Computed values

Task: estimate the rev-vdW-DF2 result for an ordered monolayer of the phosphonic acid C6H7O3P (R-PO(OH)2 → RPO3H* + ½ H2, R = phenyl) on (111) face of bare aluminum (2-molecule cell, 4.84 molecules/nm²).
Answer: number of adsorbate–surface bonds averaged over the molecules 2 per molecule and average distance from the adsorbate's O to the surface Al atoms it is bonded to 1.96 Å